{"formula": "monoclinic HfO₂", "sg": "P2₁/c", "case": "carbon-on-oxygen substitution neighboring a lutetium-on-hafnium substitution, in its lowest form at each charge", "xc": "r²SCAN", "remark": "the supercell may bias an open shell's anisotropy; not checked against measurements", "lowest eigenvalue of the elastic dipole tensor in charge state 0 (positive for lattice expansion) [eV]": 4.1, "intermediate eigenvalue of the elastic dipole tensor in charge state 0 (positive for lattice expansion) [eV]": 10.1, "elastic dipole tensor, max. principal value (q = 0, > 0 for expansion) [eV]": 17.2}